Simulation summary

r²SCAN+rVV10 run on F2 I2 Nb1 (Immm) finished: electron band mass = 4.10 m₀
r²SCAN+rVV10 run on Ba3SnCl8 (barium tin chloride) (I4/mmm) finished: electron band mass = 1.10 m₀
r²SCAN+U run on CdNiF6 (cadmium nickel fluoride) (R-3) finished: electron band mass = 5.30 m₀
r2SCAN meta-GGA run on In3AlF6 (indium aluminum fluoride) (Immm) finished: electron band mass = 0.58 m₀
r²SCAN+U+rVV10 run on CoMn3O8 (cobalt manganese oxide) (R-3m) finished: electron band mass = 1.30 m₀
r²SCAN+rVV10 run on C24H12I4N2 (P-1) finished: electron band mass = 5.90 m₀
r²SCAN+U run on Mo1 O7 P2 (P21) finished: electron band mass = 7.20 m₀
r2SCAN meta-GGA run on CsLi2(OH)3 (P21/m) finished: electron band mass = 0.52 m₀
r²SCAN+U run on Cl2 Cr3 F6 K2 (P21/c) finished: electron band mass = 5.30 m₀
r2SCAN meta-GGA run on C4 N8 Nd1 Rb1 Si1 (I-4) finished: electron band mass = 1.70 m₀
r2SCAN meta-GGA run on F12 H1 I2 K1 (I4/mcm) finished: electron band mass = 1.90 m₀
r2SCAN meta-GGA run on CmTaO4 (C2/c) finished: electron band mass = 2.30 m₀
r2SCAN meta-GGA run on O2 Si1 (Cmcm) finished: electron band mass = 0.62 m₀ [experiment: O2 Si1 (amorphous): electron mass = 0.5 m_e (film, tunnelling effective mass, thermally grown thin oxide, Fowler-Nordheim tunnelling)]
r²SCAN+U run on FeV2O6 (C2/c) finished: electron band mass = 8.50 m₀
r²SCAN+rVV10 run on Rb3LaCe2Se6 (rubidium lanthanum cerium selenide) (C2/m) finished: electron band mass = 20.00 m₀
r²SCAN+rVV10 run on Ca2ThNpAs4 (calcium thorium neptunium arsenide) (P2/m) finished: electron band mass = 2.70 m₀